Computed values

When NiPt7 [Fm-3m] (+2% (001) biaxial strain) is calculated with r2SCAN (remark: doubtful: the differences between the cells may be largely numerical noise or rounding; without LO-TO splitting), the highest optical phonon frequency at Γ is 198 cm^-1.
We ran LDA on NaIBr2 [R-3m] (remark: without LO-TO splitting) and found that its highest optical phonon frequency at Γ is 176 cm^-1.
We ran SG4 on Rb2CsP [Fm-3m] (remark: without LO-TO splitting) and found that its highest optical phonon frequency at Γ is 106 cm^-1.
We ran PET-OMat-S (machine-learned potential) on Mn3N [P6322] (remark: not the ground state; without LO-TO splitting) and found that its highest optical phonon frequency at Γ is 576 cm^-1.